Computed values

Crystal	Space group	System	Method	Remark	Largest shift of a host atom [Å]
trigonal niobium molybdenum aluminum carbide Nb₃Mo₃Al₂C₄	P3m1	neutral Al self-interstitial, 48-atom supercell	r2SCAN	-	0.882
triclinic Na₄MoN₂O₂	P1̄	neutral Mo vacancy, 36-atom supercell	HSE06	-	2.374
trigonal Ge₁₀Si₃C₃	P3m1	neutral Ge vacancy (site 3 of 10), 48-atom supercell	r2SCAN	-	1.829
tetragonal intermetallic LaYPd₅Ga₂	P4/mmm	neutral Pd self-interstitial, 36-atom supercell	r2SCAN	-	0.422
TbFe2Si2	I4/mmm	neutral N interstitial, 25-atom cell	PBEsol	not the ground state	0.433
cubic vanadium fluoride VF₃	Pm3̄m	neutral F self-interstitial, 32-atom supercell	r2SCAN	-	0.108
tetragonal intermetallic Sr₂MgIn₇	P4̄m2	neutral interstitial Ar, 30-atom supercell	r2SCAN	-	1.108
tetragonal LiOH	P4/nmm	neutral O self-interstitial, 48-atom supercell	r2SCAN+D3(BJ)	-	0.877
tetragonal InGaB₂N₄	I4̄2m	neutral N vacancy, 32-atom supercell	r2SCAN	-	0.454
orthorhombic gallium aluminum arsenide Ga₄Al₃As₇	Imm2	neutral Al self-interstitial, 28-atom supercell	PBEsol	-	0.165
tetragonal intermetallic NbIn	I4/mmm	neutral interstitial N, 24-atom supercell	r2SCAN	-	0.231
tetragonal cesium gold iodide Cs₃Au₂I	P4/mmm	neutral I vacancy, 24-atom supercell	r2SCAN	-	0.187
tetragonal intermetallic V₃Pd₂	I4/mmm	neutral interstitial C, 25-atom supercell	r2SCAN	-	0.413
hexagonal calcium aluminum silicide CaAl₂Si₂	P6₃/mmc	neutral Al self-interstitial, 30-atom supercell	r2SCAN	-	0.146
Ca5Ag	C2/m	neutral Ca vacancy (10-fold site), 36-atom cell	r2SCAN	-	0.432
monoclinic lithium calcium rhenium oxide LiCa₂ReO₆	C2/m	neutral O vacancy (2-fold site), 40-atom supercell	r2SCAN	-	0.291
Hf4NO	P-1	neutral B interstitial, 36-atom cell	r2SCAN	-	0.146
monoclinic indium gallium aluminum arsenide In₅GaAl₂As₈	Pm	neutral In self-interstitial, 32-atom supercell	r2SCAN	-	2.715
trigonal intermetallic Mg₃Y₃IrPt₂	P31m	neutral Ir self-interstitial, 27-atom supercell	r2SCAN	-	0.634
orthorhombic Cd₅S₃Se₂	Imm2	neutral interstitial O, 30-atom supercell	HSE06	-	0.661
tetragonal intermetallic La₂Pt₄AuSn₃	P4̄m2	neutral interstitial H, 30-atom supercell	PBEsol	-	0.291
MgMnAu14	P4/mmm	neutral O interstitial, 32-atom cell	r2SCAN	-	0.367
monoclinic Pd₂SnTe₃Se₃	Cm	neutral Pd vacancy (site 1 of 2), 27-atom supercell	PBEsol	-	0.512
trigonal intermetallic Ba₂Pt₃Zn₆	P31m	neutral interstitial H, 33-atom supercell	r2SCAN	-	0.637